{"formula": "amorphous InGaZnO4", "case": "O atom (bonded to 1 Ga and 3 Zn; 3.26 Å from the defect) at an O vacancy holding one H (charge -1; as H on metal; the missing O was bonded to 3 In and 1 Zn; nearest metals In at 2.1 Å, Zn at 2.3 Å, In at 2.5 Å, In at 2.8 Å and Ga at 3.0 Å)", "xc": "r2SCAN", "remark": "not checked against measurements; a learned potential made the glass; it may ionize in a larger cell; metals trap two of the electrons, and in HSE06 such forms are almost never as stable as charge +1; includes a lasting rearrangement of the glass; without the cell's charged background, about 0.2 eV higher per unit of positive charge; with the core hole its sign may differ", "O 1s binding energy shift in the initial-state approximation, relative to the O mean in the pristine film [eV]": 0.33, "ΔE_B(O 1s, initial state) with respect to the same site in the defect-free cell [eV]": 0.07}